| Crystal | Symmetry | Case | Functional | Remark | Result | observed |
|---|---|---|---|---|---|---|
| InGaAlSb₃ (indium gallium aluminum antimonide) | Imm2 | neutral In interstitial, pure-element reservoirs, 30-atom supercell | r2SCAN+D3(BJ)-ATM | doubtful | formation energy E_f 2.1 eV | - |
| rutile germanium dioxide | P4₂/mnm | Hf substitutional on Ge, 1 in every 8 substituted | GGA-PBE | - | calculated largest energy gap near the Fermi level 1.585 eV; calculated E_LUMO − E_HOMO 1.585 eV | undoped GeO2 (rutile, P42/mnm): band gap = 4.68 eV |
| HfVSe₄ (hafnium vanadium selenide) | P2/m | sheet, 1 monolayer | PBE+D3(BJ) | - | work function Φ 5.4 eV | - |
| NiAs-type vanadium phosphide(101̄0) | - | 10.7 Å thick film | GGA-PBE | doubtful: it includes the strain energy of another functional's geometry | surface energy γ 1.6 J/m2 | - |
| CaHF (calcium hydride fluoride) | F4̄3m | (110) surface plane, 7.7 Å thick film | GGA-PBEsol | doubtful: it includes the strain energy of another functional's geometry | surface energy γ 0.6 J/m2 | - |
| intermetallic Mg₃Al₄ | C2/m | Zn substitutional on Al (next to 6 Al and 6 Mg), 5% Zn substitution | GGA-PBEsol | doubtful: the cells may differ in a second way, such as a distortion that only some of them made, so their differences needn't come from the stated change | density of states within about 0.4 eV of the Fermi energy 0.410 states/eV per atom | - |
| CaNi₂P₂ (calcium nickel phosphide) | I4/mmm | neutral Ca-on-Ni antisite, supercell of 25 atoms | GGA-PBEsol | - | density of states within about 0.4 eV of the Fermi energy 0.381 states/eV per atom | - |
| intermetallic Ni₂GaBi(100) | Pmn2₁ | 6.1 Å thick film | vdW-DF-C09 | doubtful: it includes the strain energy of another functional's geometry | surface energy γ 1.5 J/m2 | - |
| intermetallic Li₂Sn₅ | P4/mbm | - | r²SCAN | - | density of states within about 0.4 eV of the Fermi energy 0.305 states/eV per atom | - |
| monoclinic lithium zirconate(010) | - | 4.5 Å thick film | MACE-MPA-0+D3(BJ) (machine-learned potential) | - | surface energy γ 2.7 J/m2 | - |
| ordered Hf₀.₅Zr₀.₅RuSb | R3m | - | GGA-PBE | doubtful: it includes the strain energy of another functional's geometry | heat of formation -0.5 eV atom⁻¹ | - |
| YScAl₄N₆ (yttrium scandium aluminum nitride) | Cm | - | PET-MAD-S 1.6 (machine-learned potential) | - | heat of formation -1.5 eV atom⁻¹ | - |